gas-phase dissociation NbF5(thf) → NbF5 + THF, thf: tetrahydrofuran by ωB97M-V//ωB97X-D3(BJ) (remark: not checked against measurements) -> bond dissociation energy at 0 K 1.19 eV